DFT results

| Formula | System | Functional | Remark | Transition level below conduction band (+1/-1) [eV] |
|---|---|---|---|---|
| F on O's site in amorphous InGaZnO4 of low density (5.24 g/cm³) | at an O site originally bonded to Ga at 1.81 Å, Ga at 1.85 Å, Zn at 2.01 Å | DD-PBE0 | a learned potential made the glass; not checked against measurements; one site in one model; may include the glass's own relaxation; the ion has left its site, so it's more like an interstitial near a neutral vacancy | -0.08 |